First-principles data

| crystal | system | method | remark | energy relative to AbbA BcA stacking [meV per unit cell] | interlayer spacing between the facing atomic planes [Å] |
|---|---|---|---|---|---|
| bilayer of PtSSe (S-Pt-Se from the bottom) on GaS in AbbA AbC stacking | sites lettered from the bottom, anions in capitals, strained to a common lattice | optB86b-vdW | not checked against measurements; sensitive to the choice of valence shells | 87.57 | 3.670 |
| bilayer of SnSSe (Se-Sn-S from the bottom) on GaSe in AbbA AbC stacking | sites lettered from the bottom, anions in capitals, strained to a common lattice | rev-vdW-DF2 | not checked against measurements; sensitive to the choice of valence shells | 71.47 | 3.806 |